Crystal & Case & Theory & Remark & Molecular adsorption energy, E(surface + molecule) − E(surface) − E(molecule) [eV] \\
\hline
clean TiN(100) & ZrCl4 adsorbed, surface cell area 1.16 nm² & RPBE//r2SCAN+rVV10 & not checked against measurements & -1.54 \\
amorphous HfO2 with 6.7 OH per nm² & diethyl sulfide adsorbed, 1.19 nm² cell & ωB97M-V//r2SCAN+rVV10 & not checked against measurements; one patch of a glass that a learned potential made & -1.28 \\